With DFT (PBEsol), we obtain for a single Bi adatom at a close-packed step of Nb(110) a d_NN(Nb) at the step foot of 2.92 Å, a QTAIM charge at the foot of the step of -0.57 e and an absolute Hirshfeld spin moment at the foot of the step of 0.00 μB.